Calculated properties

crystal & symmetry & system & functional & average surface energy of the two slab faces [J m-2] & average tensile surface stress (τ11 + τ22)/2 [N/m] \\
\hline
(110)-oriented LaCoC₂ surface & Cc & outermost layer La, subsurface Co and, on the other side, outermost layer La, subsurface C & r²SCAN & 1.73 & 1.5 \\